DFT results

PtSnZn [F-43m, cubic] / r2SCAN / ratio of the second-greatest to the greatest of the three principal plasma energies: 1 / share of sunlight that a flat surface absorbs: 23 % / transmittance of daylight through a film 10 nm thick: 57 % / plasmonic quality −ε1/ε2 at 633 nm: 3.08 / reflectance at 633 nm: 85 % / contrast of the reflectance between polarisations at 633 nm: 0 points
CsCuNdTe3 [P21/m, monoclinic] / r2SCAN / ratio of the second-greatest to the greatest of the three principal plasma energies: 0.48 / share of sunlight that a flat surface absorbs: 74 % / plasmonic quality −ε1/ε2 at 1550 nm: 0.09 / reflectance at 1550 nm: 44 % / contrast of the reflectance between polarisations at 1550 nm: 34 points
InSb10Te [P3m1, trigonal] / r2SCAN+rVV10 / ratio of the second-greatest to the greatest of the three principal plasma energies: 1 / share of sunlight that a flat surface absorbs: 33 % / transmittance of daylight through a film 10 nm thick: 10 % / plasmonic quality −ε1/ε2 at 633 nm: 0.10 / reflectance at 633 nm: 65 % / contrast of the reflectance between polarisations at 633 nm: 5 points
Au2InLi4Sn [P4/mmm, tetragonal] / r2SCAN / ratio of the second-greatest to the greatest of the three principal plasma energies: 1 / share of sunlight that a flat surface absorbs: 19 % / transmittance of daylight through a film 10 nm thick: 19 % / plasmonic quality −ε1/ε2 at 633 nm: 0.98 / reflectance at 633 nm: 76 % / contrast of the reflectance between polarisations at 633 nm: 3 points